DFT results

Calculations on amorphous In_2Ga_1Zn_2O_x with DD-RSH-CAM (Thomas-Fermi range) (remark: a learned potential made the glass; this method's gaps are too wide, to judge by measurements; larger cells give narrower gaps) yield a calculated gap with tail states of 3.98 eV.
With r²SCAN, we obtain for Nb-doped Σ5 (310)[001] symmetric tilt grain boundary of bcc Mo (solute swapped for a Mo atom 1.2 Å from the plane of the boundary, one per 0.78 nm² of boundary area) (remark: this method missed its lab check) a segregation energy from a substitutional site in bulk Mo (negative if bound) of 0.10 eV.
Calculations on the reaction NH2* → NH* + H* (decomposition of an adsorbed fragment; the group's H moves to a surface N atom that is three or more bonds from its site, and its N atom bonds to a surface Ga atom that is two bonds from its site) at two bonded surface atoms (Ga-NH2 and N-H) on otherwise clean GaN(11-20) (1.14 nm² cell) with HSE06-D3(BJ)//r²SCAN+rVV10 (remark: not checked against measurements) yield a reaction energy of 1.71 eV and a reaction energy (to the product, at the best site found) of 1.56 eV.
Calculations on a Si dangling bond (backed by three Si, a centre of the Pb family) near the interface of SiO2 on Si(110) (0.9 Å into the Si from interface 1, total charge 0, reaction: Si• + HF → Si-F + H) with HISS (remark: one path at one site in one model; the released atom ends up bonded, not free; not checked against measurements) yield an energy of the initial state relative to the neutral dangling bond alone and HF in the gas of 0.11 eV, an energy of the transition state relative to the neutral dangling bond alone and HF in the gas of 1.31 eV, an energy of the final state relative to the neutral dangling bond alone and HF in the gas of 0.02 eV and a reaction energy from separated reactants to separated products of 0.23 eV.
Calculations on t-Hf₀.₅Zr₀.₅O₂ (space group P42/nmc) co-doped with 3.12% Gd and 3.12% Sc on cation sites plus 1.56% compensating V_O per O site (fully relaxed, single Hf₁₅Zr₁₅GdScO₆₃ SQS) with LDA (remark: not checked against measurements) yield a shortest edge of the pseudocubic cell of 5.026 Å, a middle edge of the pseudocubic cell of 5.029 Å and a longest edge of the pseudocubic cell of 5.097 Å.
Calculations on Si₃N₄ (silicon nitride) (#176) (β-Si₃N₄ structure, (011̄0)[21̄1̄0] shear, other stress components relaxed) with GGA-PBEsol yield a true shear stress (at 1.4% shear strain) of 1.53 GPa, a true shear stress (at 3.5% shear strain) of 3.84 GPa, a true shear stress (at 7% shear strain) of 7.69 GPa, a true shear stress (at 10.5% shear strain) of 11.4 GPa, a true shear stress (at 14% shear strain) of 14.9 GPa and a true shear stress (at 17.5% shear strain) of 17.4 GPa.
With optB88-vdW//rev-vdW-DF2, we obtain for TiI(ads) → Ti(ads) + I(ads) on γ-TiAl(110) (Al-terminated) (remark: the same calculation in rev-vdW-DF2 missed its lab check) an activation barrier from the adsorbed reactant of 0.86 eV.
With binary-encounter-Bethe (BEB) theory on Hartree-Fock orbitals with an ωB97M-V threshold, we obtain for gaseous CoCl2(NH3) (name: amminedichlorocobalt) (remark: not checked against measurements; Hartree-Fock's electronic state may differ from DFT's) a total electron-impact ionization cross section at 10 eV of 0.0442 Å², a total electron-impact ionization cross section at 12 eV of 0.452 Å², a total electron-impact ionization cross section at 15 eV of 2.15 Å², a total electron-impact ionization cross section at 20 eV of 4.77 Å², a total electron-impact ionization cross section at 30 eV of 8.41 Å² and a total electron-impact ionization cross section at 50 eV of 11.5 Å².
With r²SCAN with spin–orbit coupling, we obtain for HfGe₂ (hafnium digermanide) (#63) (r²SCAN geometry, c < a < b setting) a ballistic conductance per area (across the (111) plane) of 0.357 ×10¹⁵ S/m².
Calculations on Hf(NEt2)4 adsorbed on Si(100)-(2×1), with one Cl on each dimer atom (coverage 0.42 per nm², intact) with r²SCAN+rVV10 (remark: the gap nearly closes, so it's sensitive to the cell and method) yield a net Bader charge on the adsorbate of 0.03 e and a vacuum level shift on adsorption of -0.03 eV.
Calculations on an In atom (bonded to 5 O; 2.70 Å from the defect) at interstitial H (charge -1; as H on metal; nearest metals Ga at 1.6 Å, Ga at 2.5 Å, In at 2.7 Å, Ga at 3.2 Å and Ga at 3.8 Å) in amorphous InGaZnO4 of low density (5.24 g/cm³) with HSE06 on r²SCAN geometries (remark: such values missed their lab check, which had only other elements; a learned potential made the glass; usually not the lowest form at this charge) yield a quadrupole coupling C_Q of ¹¹⁵In of 143 MHz.
With spin-polarized r²SCAN+rVV10 on geometries relaxed without spin, we obtain for a shorted capacitor of tetragonal (P4mm) BaTiO3 (001) between RuO2-ended SrRuO3(001) electrodes (17 cation planes thick, ending in BaO, cubic perovskite SrRuO3 strained to fit the film, abrupt single-domain model, with Ca in place of all the outermost cations at its top interface, at the bottom electrode) (remark: the same calculation in r2SCAN+rVV10 missed its lab check; sensitive to spin; a band edge is near the Fermi level in r2SCAN+rVV10, so carriers may spill into the film; includes any change in the interface's bonding) a change in the electron barrier on polarization switching (pointing away from the electrode minus toward it) of 0.75 eV.
Calculations on an ordered monolayer of the phosphonic acid C11H25O3P (R-PO(OH)2 → RPO3H* + ½ H2, R = undecyl) on (100) face of bare copper (packing density 3.94 molecules/nm², 1 per supercell) with rev-vdW-DF2 yield a number of gauche bonds in the tails of 0 per cell, a mean number of bonds to the surface of 3 per molecule and a mean bond length from the molecule's O to the surface's Cu of 2.12 Å.
With PBEsol ΔSCF on r²SCAN+rVV10 geometries, we obtain for a Xe atom (bonded to Ir of the surface) of reacted XeF2 (split into Xe (on Ir) and 2 × F (on Ir)) on Ir(111) slab with a p(2×2) array of O adatoms in threefold fcc positions (¼ monolayer) (0.98 nm⁻² coverage) (remark: not checked against measurements; other products may be lower) a core-level Xe 3d5/2 binding-energy shift (relative to Xe bonded to 2 F in gaseous XeF2, after adding the adsorbate-free surface's work function) of -4.45 eV.
With GGA-PBEsol, we obtain for an isolated Ru adatom on Rh(111) under 3% biaxial compressive strain (remark: not checked against measurements) a hopping diffusion barrier in the easiest direction of 0.142 eV.
With harmonic transition-state theory on optB88-vdW//rev-vdW-DF2, we obtain for the reaction HCHO* → HCO* + H* on Co/Si-terminated CoSi(100) (remark: the same calculation in rev-vdW-DF2 missed its lab check on barriers) a log10 of the forward rate constant in s⁻¹ (200 °C) of 9.0, a log10 of the forward rate constant in s⁻¹ (300 °C) of 9.7, a log10 of the forward rate constant in s⁻¹ (400 °C) of 10.2, a log10 of the backward rate constant in s⁻¹ (300 °C, per site at unit coverages) of 10.4 and a log10 of the reaction probability per collision from the gas (300 °C) of 0.0.
With DD-PBE0 on HSE06 geometries, we obtain for a vacancy of O next to a vacancy of O in wurtzite ZnO (P63mc) (charge +1, spin 1/2, about C1 symmetry, nucleus: O with 4 Zn at 1.93 to 2.01 Å, 3.22 Å from the atom with the most spin) (remark: this charge is never the stable one) an isotropic ¹⁷O hyperfine coupling a of -20.3 MHz, an axial ¹⁷O hyperfine coupling b (A∥ = a + 2b) of -4.26 MHz, a quadrupole coupling eQVzz/h of ¹⁷O of -0.81 MHz and a net spin on the atom (in its Voronoi cell) of 0.028 electrons.
With harmonic transition-state theory on optB88-vdW//rev-vdW-DF2, we obtain for the decomposition of surface-bound CH₂NH to surface-bound CHNH and hydrogen adatom on Ru(101̄5) (remark: the same calculation in rev-vdW-DF2 missed its lab check on barriers) a log10 of the forward rate constant in s⁻¹ (200 °C) of 8.7, a log10 of the forward rate constant in s⁻¹ (300 °C) of 9.3, a log10 of the forward rate constant in s⁻¹ (400 °C) of 9.8, a log10 of the backward rate constant in s⁻¹ (300 °C, per site at unit coverages) of 5.6 and a log10 of the reaction probability per collision from the gas (300 °C) of 0.0.
Calculations on a Ru substitutional on Cu (Ru_Cu) in Cu₂O (cuprous oxide) (#224) with HSE06 yield a highest stable charge of 1 e and a lowest stable charge of -1 e.
With harmonic transition-state theory on optB88-vdW//rev-vdW-DF2, we obtain for the reaction Ni(acac)* → Ni* + acac* on Al/Ni-terminated NiAl(110) (acac: acetylacetonate) (remark: the same calculation in rev-vdW-DF2 missed its lab check on barriers) a log10 of the forward rate constant in s⁻¹ (200 °C) of 6.9, a log10 of the forward rate constant in s⁻¹ (300 °C) of 7.9, a log10 of the forward rate constant in s⁻¹ (400 °C) of 8.7 and a log10 of the backward rate constant in s⁻¹ (300 °C, per site at unit coverages) of 9.3.
With GGA-PBEsol, we obtain for diffusion of the Cu self-interstitial along the (112)[1-10] symmetric tilt grain boundary in θ-CuAl2 (remark: not checked against measurements) a segregation energy from the same defect in bulk CuAl2 (negative if bound) of -1.24 eV.
With GGA-PBEsol, we obtain for the band of the O-H stretch of OH bonded to two Hf (the 3rd highest in wavenumber of 3 such; one mode per cell) on a-HfO₂ (6.7 OH/nm²) (in-plane cell area of 1.2 nm²) (remark: not checked against measurements; one small patch, and a learned potential made the glass) an infrared intensity (per cell, field normal to the surface) of 2.9 km/mol.
Calculations on interstitial O in wurtzite CdSe (P63mc) with HSE06 (remark: a lower state may be missing; this method missed its lab check on levels) yield a zero phonon line (electron capture at charge +1) of 1.32 eV, a relaxation energy (electron capture at charge +1) of 0.59 eV, a mean phonon energy (electron capture at charge +1) of 47 meV, a classical barrier to nonradiative capture (electron capture at charge +1) of 0.23 eV, an emission peak if radiative (electron capture at charge +1) of 0.73 eV and an emission width at 300 K (electron capture at charge +1) of 0.46 eV.
With HSE06 (partly with r²SCAN force constants) + T-matrix and Boltzmann transport, we obtain for a P substitutional on O (P_O) in sapphire (alumina) (-1 charge state, 1 × 10²⁰ defects per cm³, excluding scattering by free carriers, isotropic average) (remark: the same calculation in r2SCAN missed its lab check on dopants that give free carriers) a lattice thermal conductivity at 300 K (with only the defect's mass change) of 36.4 W/(m K).
With ωB97M-V//ωB97X-D3(BJ), we obtain for the EI fragmentation pathway SBr + e⁻ → S⁺ + Br + 2e⁻ (gas phase) (remark: not checked against measurements) a thermochemical threshold energy at 0 K of 12.88 eV.
Calculations on an H atom (neighbours Zn at 1.61 Å (which has 3 O), Zn at 1.86 Å (4 O); nearest O at 2.61 and 2.65 Å) at interstitial H (charge -1; as H on metal; nearest metals Zn at 1.6 Å, Zn at 1.9 Å, In at 2.9 Å, Zn at 3.0 Å and Zn at 3.0 Å) in amorphous InZnO_x (In/Zn = 1/3) with LAK on r²SCAN geometries (remark: such values missed their lab check, which had only other elements; a learned potential made the glass; usually not the lowest form at this charge) yield a quadrupole coupling C_Q of ²H of 0.065 MHz and a field-gradient asymmetry η of 0.19.
With ωB97M-V//ωB97X-D3(BJ), we obtain for the reaction Ru(C₂H₄)(CO)₃(g) → Ru(C₂H₄)(CO)₂(g) + CO(g) (remark: not checked against measurements) a bond dissociation energy at 0 K of 1.47 eV.
Calculations on Cu_5 on W(110)-(2×1)-O (0.5 ML, threefold hollow sites) (unreacted with the surface) with RPBE (remark: the same calculation in r2SCAN+rVV10 missed its lab check; a larger cell may hold a lower, longer shape; rests on an intact structure that is metastable against reacting with the surface) yield an energy of the heaped or upright form less the flat-lying form of -0.22 eV.
With r²SCAN on r²SCAN+rVV10 geometries, we obtain for a surface O atom (bonded to H and Si, and to In of the adsorbate; donating an H bond to Cl; 0.1 Å above the adsorbate-free surface's top heavy atom) beside the adsorbed product of the step In-O-H* + HfCl4 → In-O-HfCl3* + HCl (earlier: InMe3 binds at O-H and loses Me as CH4, then H2O replaces the grafted group's Me with OH, releasing CH4 (twice)) on α-cristobalite SiO₂(101) surface with 4.9 single silanol groups per nm² (0.61 nm⁻² coverage) (remark: the product may have lower forms) a Bader charge of O (ground state) of -1.46 e and a Bader charge of O (with the core hole, counting its charge) of -0.89 e.
Calculations on the reaction CH3C(CH2)CH3* → CH3C(CH2)CH2* + H* on N-terminated ε-TaN(10-11) with harmonic transition-state theory on RPBE//rev-vdW-DF2 yield a log10 of the forward rate constant in s⁻¹ (200 °C) of 8.0, a log10 of the forward rate constant in s⁻¹ (300 °C) of 8.9, a log10 of the forward rate constant in s⁻¹ (400 °C) of 9.5, a log10 of the backward rate constant in s⁻¹ (300 °C, per site at unit coverages) of 3.9 and a log10 of the reaction probability per collision from the gas (300 °C) of -4.6.
Calculations on a rutile TiO₂ supercell (8 formula units) with 1 Zr substituting for Ti ((101) film coherently strained to MoO₂, space group P1, axes of the ideal rutile cell) with GGA-PBEsol (remark: not checked against measurements; for one orientation of the dopants) yield a lattice constant a of 4.644 Å, a lattice constant b of 4.846 Å, a lattice constant c of 2.959 Å, a volume per formula unit of 33.27 Å³ and a largest deviation of a cell angle from 90° of 1.8 degrees.
Calculations on the Cr(CO)₅⁻ + CO channel of dissociative attachment to Cr(CO)₆ in the gas phase with PBE0-D3(BJ)//ωB97X-D3(BJ) (remark: not checked against measurements) yield a thermochemical threshold energy at 0 K of -0.34 eV.